First-principles data

Within r2SCAN+U, In3 O7 W1 in P1, #1 is found to have an elastic constant (C24) of -0.1 GPa, an elastic constant (C25) of 0.7 GPa, an elastic constant (C26) of 7.1 GPa, an elastic constant (C34) of 1.2 GPa, an elastic constant (C35) of 2.2 GPa and an elastic constant (C36) of -13.2 GPa.